Relaxed structures from a DFT study of interstitial O near the interface of monoclinic HfO2(001) on amorphous SiO2

They can include metastable forms and reference structures, such as a clean host or a free molecule. Learned potentials proposed many of the starting structures, and made any amorphous part.

A periodic cell (Hf50O179Si39, charge -2), relaxed in r2SCAN:
268
Lattice="11.4649 0 0 0.1224 11.5557 0 0 0 26.6217" pbc="T T T"
O 0.577 4.082 0.11
O 2.904 8.638 0.146
O 7.966 8.829 0.138
O 3.475 11.309 0.12
O 10.526 1.849 0.172
O 1.17 6.741 0.216
O 6.215 4.151 0.314
O 2.806 2.285 0.564
O 9.696 5.311 0.561
O 0.621 9.325 0.583
O 7.493 0.243 0.67
Hf 5.713 11.414 0.746
O 5.458 6.989 0.862
Hf 10.026 9.03 1.04
Hf 3.538 6.775 1.062
Hf 0.815 2.228 1.301
Hf 7.81 4.493 1.273
Hf 4.789 3.203 1.427
Hf 9.164 0.783 1.47
Hf 0.173 5.582 1.642
Hf 2.45 10.108 1.615
Hf 6.858 7.984 1.718
O 1.236 0.319 1.838
O 8.366 2.695 1.832
O 3.637 4.863 1.766
O 5.889 9.724 1.9
O 10.668 7.355 2.019
O 5.529 1.45 2.37
O 7.798 6.17 2.483
O 10.185 10.689 2.454
O 0.978 3.768 2.609
O 3.343 8.375 2.605
O 8.654 8.68 2.745
O 10.865 1.746 2.811
O 6.349 4.033 2.836
O 1.767 6.289 2.803
O 3.926 10.999 2.789
O 8.202 0.581 3.326
O 3.667 2.894 3.321
O 10.404 5.126 3.283
O 1.343 9.775 3.381
O 5.982 7.624 3.559
Hf 7.209 2.32 3.729
Hf 0.304 0.043 3.778
Hf 2.668 4.618 3.762
Hf 9.537 6.982 3.751
Hf 4.899 9.379 3.782
Hf 4.029 1.069 4.088
Hf 6.371 5.704 4.209
Hf 1.812 7.921 4.177
Hf 8.732 10.317 4.156
Hf 10.95 3.338 4.252
O 2.016 0.885 4.441
O 4.371 5.465 4.445
O 8.917 3.059 4.533
O 6.704 10.099 4.45
O 11.26 7.597 4.56
O 5.939 1.348 5.05
O 8.278 5.959 5.139
O 10.622 10.561 5.109
O 1.395 3.641 5.181
O 3.708 8.276 5.165
O 11.228 1.497 5.424
O 6.656 3.819 5.393
O 2.106 6.078 5.402
O 8.99 8.423 5.381
O 4.415 10.755 5.356
O 3.701 1.97 6.036
O 10.549 4.396 5.999
O 1.427 8.773 6.028
O 8.341 11.32 5.958
O 6.002 6.578 6.089
Hf 6.328 11.027 6.317
Hf 8.538 4.07 6.386
Hf 3.961 6.395 6.393
Hf 10.888 8.644 6.395
Hf 1.74 1.668 6.51
Hf 3.135 9.667 6.736
Hf 9.981 0.442 6.797
Hf 5.397 2.825 6.777
Hf 0.828 5.062 6.834
Hf 7.738 7.394 6.812
O 1.846 11.222 6.788
O 4.309 4.534 7.07
O 6.738 9.175 7.068
O 8.992 2.255 7.159
O 11.315 6.843 7.231
O 6.205 1.07 7.676
O 10.918 10.269 7.723
O 1.694 3.401 7.794
O 8.611 5.69 7.788
O 4.056 7.962 7.765
O 4.773 10.552 7.926
O 7.076 3.685 7.979
O 2.461 5.968 8.03
O 9.386 8.223 8.031
O 0.08 1.297 8.058
O 8.832 0.115 8.543
O 2.67 1.004 8.561
O 2.147 9.384 8.576
O 4.616 2.686 8.727
O 11.174 4.712 8.655
O 6.743 7.142 8.673
Hf 5.713 8.903 8.928
Hf 7.892 1.901 8.964
Hf 3.366 4.27 9.015
Hf 1.289 11.19 8.967
Hf 10.262 6.532 9.068
Hf 4.543 0.687 9.257
Hf 7.128 5.282 9.423
Hf 9.463 9.881 9.374
Hf 0.23 2.898 9.45
Hf 2.51 7.58 9.451
O 5.104 5.207 9.708
O 7.453 9.567 9.717
O 9.647 2.426 9.94
O 0.548 7.137 9.902
O 11.337 10.231 10.243
O 6.572 0.949 10.264
O 2.078 3.282 10.383
O 8.995 5.454 10.441
O 4.427 7.952 10.376
O 7.318 3.428 10.52
O 5.223 10.353 10.499
O 2.853 5.716 10.621
O 0.602 1.129 10.702
O 9.751 7.966 10.704
O 2.758 11.126 10.655
O 4.221 1.586 11.081
O 9.023 11.013 11.121
O 2.072 8.745 11.178
O 11.242 3.927 11.276
O 6.748 6.291 11.453
Hf 9.183 3.678 11.568
Hf 4.743 6.124 11.556
Hf 7.096 10.484 11.587
Hf 0.128 8.261 11.73
Hf 2.388 1.228 11.85
Hf 6.03 2.285 11.822
Hf 3.777 9.662 11.755
Hf 10.801 11.554 11.841
Hf 1.537 4.652 12.014
O 5.031 4.155 12.205
Hf 8.459 7.076 12.346
O 7.788 8.863 12.394
O 1.429 6.815 12.593
O 7.118 0.626 12.814
O 11.021 9.852 12.754
O 9.667 1.507 12.92
O 2.58 3.07 12.914
O 3.926 7.791 12.92
O 7.68 3.014 12.981
O 9.338 4.937 13.119
O 5.532 10.057 13.093
O 0.845 0.499 13.21
O 3.352 5.424 13.219
O 10.493 7.062 13.178
O 3.543 11.401 13.174
O 4.933 2.174 13.527
Si 4.077 3.567 13.476
Si 2.727 6.895 13.55
Si 8.192 1.594 13.583
O 0.47 4.745 13.688
Si 10.591 5.566 13.938
Si 4.794 10.972 14.207
O 8.025 6.934 14.334
O 1.611 9.579 14.266
Si 0.941 11.085 14.496
O 4.048 3.998 15.032
O 2.284 7.211 15.083
O 5.652 0.287 15.151
O 7.993 1.458 15.188
O 10.927 10.927 15.184
O 4.073 10.123 15.41
O 10.388 5.401 15.548
Si 1.476 8.536 15.53
O 8.847 9.156 15.554
O 1.801 0.127 15.663
Si 8.141 7.675 15.73
O 11.349 8.388 15.751
Si 6.613 1.217 16.035
Si 10.321 9.642 15.978
O 5.896 2.618 16.416
O 6.675 7.821 16.385
Si 2.936 10.651 16.427
Si 4.515 3.457 16.452
O 2.111 9.294 16.83
O 8.951 6.924 16.958
O 3.318 2.556 17.085
Si 10.172 5.878 17.062
O 4.744 4.814 17.287
O 6.993 0.528 17.458
O 10.308 10.038 17.534
O 11.508 6.6 17.639
O 4.478 7.497 17.634
O 3.482 11.491 17.692
Si 5.95 8.178 17.761
O 6.044 9.767 17.926
Si 4.072 6 18.129
Si 2.964 1.441 18.185
O 9.907 4.689 18.183
O 2.48 5.88 18.177
O 1.391 1.479 18.559
Si 6.878 10.969 18.607
Si 1.085 6.329 18.83
Si 9.964 10.442 19.039
O 6.57 7.593 19.161
O 8.345 10.553 19.206
O 10.586 0.277 19.388
O 3.893 1.735 19.475
Si 10.595 4.314 19.628
O 4.698 5.792 19.603
Si 0.266 1.362 19.723
O 1.252 7.657 19.714
O 10.931 2.753 19.807
O 0.522 5.129 19.751
O 5.916 11.441 19.819
O 10.622 9.316 20.022
Si 6.05 6.453 20.176
O 7.264 5.413 20.357
O 1.708 10.097 20.427
Si 4.716 0.842 20.542
Si 0.635 8.877 20.546
O 9.685 4.737 20.898
O 1.052 0.977 21.113
O 3.573 0.042 21.412
O 5.648 1.823 21.407
Si 2.105 11.246 21.516
Si 8.243 4.952 21.56
O 5.568 6.92 21.664
O 7.67 3.531 22.142
O 5.186 4.278 22.071
O 0.531 8.468 22.114
Si 6.145 3.006 22.36
Si 5.055 5.772 22.695
O 8.274 6.121 22.709
O 1.694 10.639 22.984
O 3.56 5.922 23.216
Si 0.752 9.36 23.447
O 5.997 2.398 23.858
O 6.026 5.831 23.986
Si 7.432 6.595 24.04
O 10.784 9.845 23.982
O 7.171 8.168 24.275
O 10.131 0.724 24.392
O 1.746 4.662 24.405
O 11.265 2.987 24.479
O 8.296 10.425 24.541
O 3.506 1.435 24.628
Si 3.241 5.189 24.643
O 1.371 8.473 24.644
O 10.766 5.514 24.798
Si 4.798 2.414 24.925
O 4.177 3.895 24.948
Si 9.819 10.783 24.858
Si 0.371 4.359 25.127
Si 11.113 1.615 25.275
O 8.211 6.031 25.342
Si 7.297 9.414 25.337
O 1.138 1.04 25.716
O 3.466 6.208 25.809
Si 9.749 6.239 25.823
O 5.965 10.199 25.75
Si 2.769 1.081 26.034
O 10.181 7.757 26.024
Si 1.403 8.235 26.247
O 5.242 1.827 26.383
O 10.007 10.77 26.468

A periodic cell (Hf50O179Si39, charge -2), relaxed in r2SCAN:
268
Lattice="11.4649 0 0 0.1224 11.5557 0 0 0 26.6217" pbc="T T T"
O 10.498 1.839 0.122
O 0.549 4.08 0.067
O 2.87 8.64 0.104
O 7.933 8.838 0.131
O 3.449 11.311 0.096
O 1.15 6.735 0.188
O 6.152 4.161 0.307
O 2.777 2.282 0.539
O 9.654 5.289 0.542
O 0.582 9.309 0.528
O 7.45 0.232 0.654
Hf 5.668 11.403 0.735
O 5.427 6.996 0.809
Hf 3.511 6.771 1
Hf 9.99 9.014 1.005
Hf 0.78 2.22 1.251
Hf 7.76 4.481 1.25
Hf 9.124 0.778 1.431
Hf 4.737 3.193 1.422
Hf 0.136 5.577 1.604
Hf 2.404 10.093 1.575
O 3.591 4.87 1.747
Hf 6.817 7.973 1.7
O 1.185 0.302 1.789
O 8.308 2.675 1.801
O 5.844 9.71 1.889
O 10.626 7.345 2
O 5.478 1.432 2.373
O 10.139 10.676 2.419
O 7.75 6.153 2.463
O 0.923 3.759 2.565
O 3.291 8.353 2.574
O 8.613 8.661 2.733
O 10.812 1.735 2.754
O 6.298 4.01 2.822
O 1.7 6.276 2.799
O 3.87 10.973 2.772
O 10.35 5.112 3.247
O 8.16 0.556 3.309
O 3.587 2.862 3.295
O 1.272 9.742 3.319
O 5.915 7.587 3.528
Hf 0.212 0.001 3.699
Hf 7.141 2.284 3.708
Hf 2.611 4.608 3.73
Hf 9.491 6.963 3.733
Hf 4.834 9.344 3.765
Hf 3.967 1.036 4.075
Hf 8.671 10.289 4.136
Hf 10.868 3.332 4.189
Hf 6.321 5.676 4.193
Hf 1.764 7.913 4.162
O 1.936 0.813 4.406
O 4.319 5.412 4.442
O 6.65 10.05 4.439
O 8.854 3.04 4.491
O 11.218 7.566 4.555
O 5.871 1.308 5.04
O 1.324 3.607 5.132
O 8.227 5.919 5.116
O 10.565 10.528 5.078
O 3.647 8.239 5.156
O 4.36 10.712 5.34
O 11.145 1.451 5.353
O 6.598 3.77 5.379
O 2.052 6.051 5.395
O 8.941 8.379 5.377
O 3.605 1.937 6.01
O 10.493 4.346 5.968
O 1.365 8.851 5.992
O 8.285 11.255 5.957
O 5.952 6.541 6.071
Hf 6.272 10.954 6.308
Hf 1.585 1.679 6.361
Hf 8.478 4.024 6.364
Hf 3.912 6.337 6.383
Hf 10.834 8.599 6.389
Hf 9.921 0.383 6.775
Hf 5.328 2.756 6.751
Hf 0.771 5.019 6.822
Hf 7.692 7.335 6.809
Hf 3.094 9.634 6.766
O 1.994 11.326 6.951
O 8.936 2.195 7.112
O 4.297 4.491 7.084
O 6.684 9.102 7.065
O 11.278 6.804 7.211
O 6.194 1.019 7.652
O 10.889 10.23 7.699
O 1.664 3.306 7.751
O 8.561 5.625 7.761
O 4 7.906 7.754
O 4.756 10.507 7.9
O 0.071 1.26 7.966
O 7.017 3.618 7.975
O 2.415 5.874 8.021
O 9.335 8.169 8.038
O 8.831 0.069 8.561
O 11.135 4.656 8.609
O 2.109 9.329 8.61
O 4.479 2.552 8.662
O 6.693 7.049 8.688
Hf 7.878 1.856 8.929
Hf 5.648 8.807 8.936
Hf 3.305 4.187 9.01
Hf 1.15 11.108 8.996
Hf 10.189 6.459 9.069
Hf 4.64 0.6 9.264
O 2.648 0.705 9.26
Hf 0.156 2.838 9.417
Hf 7.083 5.191 9.443
Hf 9.382 9.808 9.414
Hf 2.462 7.485 9.461
O 7.364 9.55 9.705
O 9.595 2.458 9.839
O 5.064 5.02 9.769
O 0.472 7.023 9.884
O 6.582 0.832 10.253
O 11.267 10.085 10.252
O 2.016 3.167 10.368
O 8.95 5.35 10.402
O 4.413 7.791 10.381
O 5.084 10.238 10.449
O 7.284 3.3 10.53
O 0.39 1.008 10.573
O 2.805 5.595 10.639
O 9.635 7.889 10.735
O 4.272 1.415 11.13
O 2.061 8.465 11.171
O 8.964 10.853 11.2
O 11.208 3.86 11.258
O 2.456 10.823 11.262
O 6.709 6.113 11.503
Hf 2.277 1.201 11.617
Hf 9.165 3.58 11.597
Hf 4.695 5.952 11.608
Hf 6.978 10.457 11.6
Hf 0.095 8.117 11.737
Hf 6.066 2.142 11.821
Hf 3.746 9.472 11.817
Hf 10.79 11.411 11.918
Hf 1.497 4.569 12.076
O 4.994 3.92 12.315
Hf 8.373 7.042 12.37
O 7.398 8.737 12.363
O 1.402 6.72 12.708
O 7.185 0.577 12.834
O 9.627 1.576 12.761
O 11.036 9.679 12.754
O 2.534 2.966 12.872
O 3.981 7.665 12.934
O 7.597 2.979 13.03
O 5.179 10.593 12.98
O 0.729 0.669 13.083
O 9.236 4.89 13.121
O 10.446 6.956 13.128
O 3.333 5.343 13.268
Si 4.019 3.253 13.493
O 2.959 0.346 13.634
Si 8.229 1.59 13.596
O 4.875 1.821 13.555
Si 2.745 6.824 13.602
O 0.36 4.621 13.688
Si 10.51 5.494 13.941
Si 4.546 0.059 14.209
O 1.89 9.731 14.198
O 8.132 7.042 14.371
Si 1.425 11.374 14.372
O 3.976 3.683 15.019
O 11.236 11.054 14.971
O 2.407 7.313 15.104
O 5.846 0.426 15.222
O 8.182 1.498 15.212
O 9.088 9.294 15.431
O 4.156 10.573 15.441
Si 1.685 8.724 15.484
O 10.341 5.383 15.557
Si 8.344 7.859 15.727
O 0.1 8.558 15.719
Si 10.571 9.863 15.82
O 1.813 0.317 15.874
Si 6.788 1.348 16.09
O 6.117 2.813 16.374
Si 4.674 3.539 16.444
O 6.89 8.026 16.409
Si 3.035 10.87 16.534
O 2.325 9.418 16.817
O 4.832 5.069 16.923
O 9.153 7.106 16.957
Si 10.272 5.951 17.06
O 3.613 2.719 17.341
O 10.443 10.316 17.378
O 0.223 6.585 17.531
O 7.105 0.735 17.563
O 4.642 7.649 17.609
Si 6.116 8.326 17.768
O 3.433 0.07 17.873
Si 4.235 6.121 17.977
O 6.19 9.911 17.958
O 9.979 4.82 18.242
O 2.654 5.973 18.155
Si 3.132 1.589 18.368
Si 7.024 11.103 18.647
O 1.555 1.742 18.676
Si 1.231 6.389 18.765
Si 10.13 10.593 18.915
O 6.697 7.685 19.169
O 8.517 10.686 19.167
O 10.764 0.397 19.366
O 4.95 5.718 19.371
O 1.364 7.731 19.639
O 4.03 1.814 19.693
Si 10.704 4.427 19.669
O 0.651 5.219 19.723
Si 0.399 1.496 19.78
O 10.769 9.409 19.845
O 11.017 2.864 19.902
O 6.061 11.49 19.895
Si 6.17 6.472 20.094
O 7.4 5.472 20.359
O 1.828 10.155 20.428
Si 0.733 8.951 20.459
Si 4.855 0.839 20.673
O 9.813 4.857 20.962
O 1.172 1.032 21.162
O 3.688 0.023 21.506
O 5.536 6.881 21.547
Si 2.201 11.277 21.548
O 5.819 1.748 21.585
Si 8.347 5.025 21.587
O 5.242 4.239 22.015
O 0.537 8.531 22.025
O 7.762 3.61 22.188
Si 6.252 3.037 22.42
Si 5.056 5.743 22.599
O 8.314 6.198 22.734
O 1.722 10.647 22.995
O 3.559 5.87 23.13
Si 0.752 9.369 23.393
O 6.01 5.839 23.904
O 10.78 9.84 23.948
O 6.076 2.524 23.956
Si 7.403 6.613 24.03
O 7.119 8.176 24.281
O 10.117 0.714 24.353
O 11.257 2.984 24.431
O 1.705 4.709 24.362
O 8.279 10.416 24.518
O 3.538 1.443 24.609
Si 3.217 5.202 24.581
O 1.338 8.444 24.589
O 10.703 5.492 24.772
Si 9.808 10.772 24.822
Si 4.809 2.451 24.937
O 4.125 3.904 24.946
Si 0.341 4.363 25.084
Si 11.098 1.613 25.227
Si 7.269 9.425 25.326
O 8.144 6.026 25.351
O 1.13 1.052 25.673
O 3.444 6.242 25.734
O 5.936 10.211 25.735
Si 9.693 6.216 25.803
Si 2.763 1.087 25.996
O 10.134 7.732 26.004
Si 1.373 8.224 26.193
O 5.213 1.836 26.399
O 9.978 10.764 26.437

A periodic cell (Hf50O179Si39), relaxed in r2SCAN:
268
Lattice="11.4649 0 0 0.1224 11.5557 0 0 0 26.6217" pbc="T T T"
O 10.494 1.837 0.105
O 0.537 4.08 0.052
O 2.884 8.64 0.095
O 7.941 8.842 0.118
O 3.448 11.316 0.086
O 1.17 6.733 0.201
O 6.151 4.159 0.298
O 2.781 2.291 0.514
O 9.657 5.296 0.541
O 0.592 9.313 0.512
O 7.452 0.25 0.632
Hf 5.676 11.403 0.693
O 5.461 7.005 0.77
Hf 3.548 6.779 0.961
Hf 10.001 9.019 0.979
Hf 0.783 2.234 1.221
Hf 7.76 4.494 1.234
Hf 9.127 0.787 1.402
Hf 4.729 3.191 1.385
Hf 2.411 10.099 1.549
Hf 0.142 5.584 1.584
Hf 6.832 7.986 1.68
O 1.194 0.314 1.776
O 8.312 2.691 1.803
O 3.613 4.893 1.751
O 5.859 9.723 1.888
O 10.642 7.357 2.004
O 5.482 1.45 2.366
O 10.139 10.692 2.404
O 0.924 3.773 2.545
O 7.76 6.164 2.463
O 3.3 8.359 2.571
O 10.821 1.75 2.743
O 8.624 8.671 2.725
O 6.303 4.026 2.819
O 1.694 6.279 2.815
O 3.87 10.974 2.767
O 3.555 2.856 3.239
O 10.347 5.121 3.242
O 8.155 0.565 3.291
O 1.258 9.739 3.277
O 5.906 7.585 3.507
Hf 0.222 0.006 3.658
Hf 7.153 2.299 3.684
Hf 2.63 4.621 3.698
Hf 9.508 6.974 3.711
Hf 4.847 9.353 3.745
Hf 3.984 1.054 4.029
Hf 1.785 7.935 4.131
Hf 8.681 10.305 4.099
Hf 10.872 3.354 4.157
Hf 6.332 5.689 4.172
O 1.948 0.789 4.41
O 6.666 10.044 4.446
O 8.866 3.046 4.501
O 4.333 5.398 4.471
O 11.241 7.561 4.566
O 5.878 1.314 5.035
O 1.325 3.635 5.104
O 8.236 5.928 5.117
O 10.563 10.551 5.053
O 3.662 8.248 5.162
O 11.161 1.47 5.344
O 4.379 10.727 5.339
O 6.609 3.779 5.384
O 2.075 6.079 5.413
O 8.964 8.388 5.373
O 3.61 2.036 5.916
O 1.377 8.973 5.926
O 8.295 11.294 5.936
O 10.512 4.376 5.97
O 5.973 6.579 6.061
Hf 1.604 1.736 6.291
Hf 8.492 4.051 6.347
Hf 10.864 8.622 6.346
Hf 6.291 10.969 6.286
Hf 3.942 6.356 6.374
Hf 9.918 0.416 6.719
Hf 5.333 2.747 6.719
Hf 3.12 9.655 6.743
Hf 0.788 5.062 6.788
Hf 7.724 7.338 6.782
O 2.153 11.447 7.049
O 8.976 2.232 7.127
O 4.366 4.523 7.132
O 6.726 9.117 7.074
O 11.333 6.856 7.234
O 6.225 1.047 7.656
O 1.67 3.351 7.719
O 10.899 10.274 7.658
O 8.6 5.647 7.769
O 4.021 7.953 7.769
O 4.796 10.525 7.913
O 0.115 1.29 7.959
O 7.029 3.627 7.991
O 2.459 5.92 8.037
O 9.368 8.192 8.033
O 8.855 0.092 8.537
O 2.026 9.301 8.515
O 4.303 2.432 8.564
O 11.184 4.714 8.635
O 6.698 7.037 8.681
Hf 7.917 1.875 8.91
Hf 5.709 8.813 8.908
Hf 1.108 11.119 8.895
Hf 3.332 4.206 8.97
Hf 10.249 6.516 9.073
Hf 4.712 0.586 9.283
Hf 0.163 2.889 9.38
Hf 7.127 5.202 9.432
Hf 2.51 7.552 9.441
Hf 9.414 9.832 9.364
O 2.718 0.259 9.688
O 7.421 9.56 9.694
O 5.11 4.901 9.831
O 9.643 2.457 9.858
O 0.551 7.114 9.923
O 11.303 10.114 10.227
O 6.591 0.845 10.25
O 2.046 3.139 10.319
O 8.988 5.386 10.399
O 4.472 7.733 10.394
O 7.34 3.296 10.541
O 5.164 10.215 10.466
O 0.463 0.999 10.566
O 2.845 5.596 10.631
O 9.705 7.933 10.732
O 4.324 1.556 11.112
O 2.186 8.829 11.117
O 8.994 10.929 11.147
O 11.264 3.86 11.267
Hf 2.329 1.285 11.542
O 6.737 6.104 11.505
Hf 9.216 3.62 11.602
Hf 4.74 5.871 11.626
Hf 7.066 10.48 11.583
Hf 0.137 8.263 11.721
Hf 6.133 2.191 11.825
Hf 3.996 9.29 11.854
Hf 10.774 11.529 11.862
Hf 1.547 4.616 12.037
O 7.447 8.743 12.328
O 2.825 10.915 12.275
O 5.031 3.907 12.447
Hf 8.417 7.043 12.363
O 1.499 6.89 12.578
O 11.011 9.818 12.735
O 7.233 0.658 12.826
O 9.643 1.657 12.782
O 2.565 2.961 12.833
O 4.082 7.629 13.022
O 5.351 10.533 13.008
O 7.622 3.067 13.053
O 9.348 4.952 13.085
O 0.658 0.669 13.186
O 10.497 7.076 13.154
O 3.143 0.342 13.254
O 3.286 5.364 13.279
Si 8.251 1.683 13.637
Si 4.016 3.206 13.556
Si 2.74 6.86 13.613
O 4.9 1.772 13.675
O 0.477 4.804 13.665
Si 10.58 5.597 13.942
Si 4.795 0.064 14.181
O 8.084 6.963 14.34
O 1.614 9.838 14.311
Si 0.874 11.319 14.52
O 3.86 3.626 15.066
O 2.319 7.405 15.074
O 10.826 11.046 15.105
O 6.067 0.258 15.222
O 8.19 1.624 15.251
O 4.039 10.825 15.312
O 10.385 5.397 15.538
Si 1.566 8.774 15.547
O 8.915 9.169 15.529
O 1.605 0.407 15.758
Si 8.21 7.704 15.753
O 11.46 8.582 15.855
Si 10.338 9.767 15.987
Si 6.819 1.325 16.139
O 5.971 2.705 16.388
O 6.743 7.849 16.395
Si 2.904 11.03 16.416
Si 4.592 3.554 16.492
O 2.31 9.542 16.776
O 4.804 5.106 16.874
O 9.033 6.953 16.964
Si 10.237 5.883 17.073
O 3.498 2.881 17.459
O 10.258 10.247 17.511
O 7.144 0.721 17.607
O 0.146 6.582 17.567
O 3.357 0.226 17.717
O 4.547 7.675 17.651
Si 6.051 8.293 17.77
O 6.251 9.879 17.871
Si 4.182 6.122 17.971
O 2.598 5.962 18.123
O 9.978 4.723 18.221
Si 3.039 1.665 18.399
O 1.46 1.732 18.705
Si 6.985 11.073 18.673
Si 1.187 6.364 18.776
Si 10.035 10.563 19.064
O 6.64 7.675 19.169
O 4.914 5.688 19.344
O 8.43 10.68 19.324
O 10.704 0.363 19.43
O 1.319 7.713 19.637
O 3.942 1.789 19.721
Si 10.679 4.388 19.681
O 0.633 5.17 19.716
Si 0.336 1.47 19.843
O 5.921 11.428 19.837
O 10.712 9.376 19.947
O 10.954 2.832 19.975
Si 6.129 6.445 20.083
O 7.367 5.454 20.337
O 1.786 10.134 20.448
Si 0.705 8.916 20.498
Si 4.794 0.811 20.677
O 9.785 4.881 20.941
O 1.137 1.007 21.201
O 3.65 0.003 21.537
O 5.815 1.716 21.531
O 5.5 6.852 21.533
Si 8.318 5.013 21.568
Si 2.167 11.25 21.576
O 5.227 4.21 21.999
O 0.548 8.473 22.055
O 7.748 3.585 22.151
Si 6.243 3.004 22.38
Si 5.04 5.712 22.589
O 8.285 6.176 22.723
O 1.699 10.618 23.02
O 3.542 5.839 23.116
Si 0.744 9.332 23.409
O 6.065 2.485 23.915
O 5.991 5.818 23.897
Si 7.384 6.592 24.022
O 10.77 9.799 23.962
O 10.126 0.694 24.33
O 7.11 8.158 24.274
O 11.238 2.979 24.414
O 1.701 4.687 24.359
O 8.274 10.41 24.505
O 3.533 1.426 24.587
Si 3.213 5.176 24.567
O 1.344 8.407 24.594
O 10.698 5.493 24.76
Si 9.804 10.759 24.806
Si 4.807 2.43 24.906
O 4.127 3.885 24.944
Si 0.328 4.355 25.064
Si 11.091 1.605 25.204
O 8.136 6.018 25.348
Si 7.269 9.411 25.305
O 1.126 1.061 25.669
O 3.449 6.22 25.72
O 5.937 10.196 25.726
Si 9.687 6.211 25.79
Si 2.76 1.087 25.974
O 10.139 7.723 26.008
Si 1.385 8.217 26.192
O 5.216 1.824 26.375
O 9.973 10.766 26.426
